DFT results

formula, space group, theory, remark, result
Y4ZnTe3, "Cmmm, orthorhombic", r2SCAN+rVV10, -, reflectance at 450 nm 27 %; reflectance at 550 nm 28 %; reflectance at 633 nm 34 %; reflectance at 650 nm 35 %
ThTcAl, "Pnma, orthorhombic", r2SCAN, -, ρλ figure of merit along the worst transport axis 46.6 ×10⁻¹⁶ Ω m²
Y2Ir9B6, "P6/mmm, hexagonal", r2SCAN, -, formation energy -0.66 eV atom⁻¹
SrLa2Se4, "Cmcm, orthorhombic", r2SCAN + SOC, -, magnitude of the valence-band spin splitting 0.00 meV; valence-band spin-splitting strength αv 0.00 eV Å; energy separation of the spin-split conduction bands 0.00 meV; spin-splitting coefficient α for conduction electrons 0.00 eV Å
Ni4RhPt, "P4/mmm, tetragonal", r2SCAN, -, bare Drude plasma energy 6.80 eV; minimum unscreened plasma energy over polarizations 5.98 eV; Q_LSP (−ε′/ε″) at 633 nm 0.81; fraction of incident sunlight absorbed by an opaque specimen 25 %; luminous transmittance of a 10 nm thick film 18 %; bandwidth of hyperbolic dispersion 0.00 eV
MgZrRhPd, "F-43m, cubic", r2SCAN, -, ε1 at 633 nm 1.6; Im(ε) at 633 nm 10
Rb2SnI3Br, "Immm, orthorhombic", r2SCAN+rVV10 shifted to the HSE06 gap, -, calculated absorption onset energy minus bandgap 0.00 eV; optical absorption edge at 10 μm⁻¹ (direct transitions only) 1.88 eV; direct contribution to the absorption coefficient at 589 nm 11 per μm; theoretical maximum power conversion efficiency of a 0.5 μm thick solar cell from direct absorption 33.2 %
C10H6Cu3N16O4, "P21/c, monoclinic", r2SCAN+rVV10, -, avg. Bader vol. (Cu) 10.2 Å³; avg. Bader vol. (C) 8.1 Å³; avg. Bader vol. (O) 15.0 Å³; avg. Bader vol. (N) 13.4 Å³; avg. Bader vol. (H) 5.3 Å³
LaCo5Ge3, "Cmcm, orthorhombic", r2SCAN, -, volume per atom 15.1 Å³/atom
ordered La3In0.5Al0.5, "P4/mmm, tetragonal", r2SCAN, -, σ_abs/V for a small spherical nanoparticle in water at λ = 400–700 nm 16 μm²/μm³; σ_abs/V for a small spherical nanoparticle in water at λ = 700–1350 nm 3.7 μm²/μm³
C24H24FeN6O2Se2, "P-1, triclinic", r2SCAN+rVV10, -, Fe magnetic moment 3.43 μ_B
Rh5Zn2Sn, "I4/mmm, tetragonal", r2SCAN, -, elastic shear modulus 81.6 GPa; modulus of elasticity in tension 217 GPa; Poisson's ratio σ 0.33; mass density 11.2 g/cc; bulk modulus of elasticity 208 GPa; universal anisotropy 1.6
Ti3Fe5As4, "Pm, monoclinic", r2SCAN, -, ρλ figure of merit along the worst transport axis 77.9 ×10⁻¹⁶ Ω m²
Ca3MgAg2, P4/mmm, r2SCAN, "metallic, and in good metals electrons carry most of the heat", electronic thermal conductivity at 300 K from the Wiedemann–Franz law (PBEsol) 53 W/mK; Pugh's ductility index (B/G) 2.34; longitudinal speed of sound 3.78 km/s; shear wave velocity 1.97 km/s; Debye velocity 2.21 km/s; Debye temperature θD 219 K; minimum phonon thermal conductivity 0.48 W/mK
Mn6AlSi, P4/mmm, r2SCAN, -, B0 126 GPa
β-Li2SO4, P21/c, r2SCAN, -, elastic constant C44 19.1 GPa; elastic constant C55 17.4 GPa; elastic constant C66 17.3 GPa; elastic constant C15 -2.5 GPa; elastic constant C25 -2.8 GPa; elastic constant C35 0.9 GPa